Computed values

amorphous Ta0.59Al0.28Bi0.13Ox / r2SCAN+rVV10 (remark: a learned potential made the glass) / ρ: 6.70 g/cm^3
amorphous Fe0.74B0.16Mo0.1 / r2SCAN meta-GGA (remark: a learned potential made the glass) / ρ: 7.759 g/cm^3 / mean coordination: 12.39 / average bond length: 2.532 Å / energy of formation ΔEf: 0.105 eV atom⁻¹
amorphous Ni61Si33Ta6 / r2SCAN meta-GGA (remark: a learned potential made the glass; some cells are partly ordered) / ρ: 8.13 g/cm^3
amorphous Ge26Se61S13 / r2SCAN+rVV10 (remark: a learned potential made the glass) / ρ: 3.890 g/cm^3 / elastic modulus (E): 13.780 GPa / mean coordination: 2.523 / average bond length: 2.347 Å / energy of formation ΔEf: -0.162 eV atom⁻¹
amorphous Se0.56Sb0.3Ge0.07S0.07 / r2SCAN+rVV10 (remark: a learned potential made the glass) / ρ: 4.935 g/cm^3 / elastic modulus (E): 21.145 GPa / mean coordination: 2.633 / average bond length: 2.575 Å / energy of formation ΔEf: -0.193 eV atom⁻¹
amorphous Hf0.52Al0.48Ox / r2SCAN+rVV10 (remark: a learned potential made the glass) / ρ: 7.002 g/cm^3 / elastic modulus (E): 158.380 GPa / cation coordination number (mean): 5.614 / average bond length: 1.989 Å / energy of formation ΔEf: -3.506 eV atom⁻¹
amorphous Al0.56Si0.16Y0.16B0.12Ox / r2SCAN+rVV10 (remark: a learned potential made the glass) / ρ: 3.408 g/cm^3 / elastic modulus (E): 123.236 GPa / cation coordination number (mean): 4.693 / average bond length: 1.871 Å / energy of formation ΔEf: -3.219 eV atom⁻¹
amorphous Se0.284S0.206Ge0.2As0.16Ga0.15 / a learned potential / ρ: 4.221 g/cm^3 / number density n: 38.504 atoms/nm³ / mean coordination number ⟨r⟩: 2.993
amorphous Hf0.63Lu0.19Zr0.1Ta0.08Ox / r2SCAN+rVV10 (remark: a learned potential made the glass) / ρ: 8.837 g/cm^3 / elastic modulus (E): 128.821 GPa / cation coordination number (mean): 6.281 / average bond length: 2.121 Å / energy of formation ΔEf: -3.667 eV atom⁻¹
amorphous Si0.84Ca0.09B0.07Ox / r2SCAN+rVV10 (remark: a learned potential made the glass) / ρ: 2.33 g/cm^3
amorphous Zr0.7Si0.16Ta0.14 / r2SCAN meta-GGA (remark: a learned potential made the glass) / ρ: 7.409 g/cm^3 / mean coordination: 12.177 / average bond length: 3.112 Å / energy of formation ΔEf: -0.182 eV atom⁻¹
amorphous Fe85B15 / r2SCAN meta-GGA (remark: a learned potential made the glass) / ρ: 7.419 g/cm^3 / mean coordination: 12.224 / average bond length: 2.500 Å / energy of formation ΔEf: 0.064 eV atom⁻¹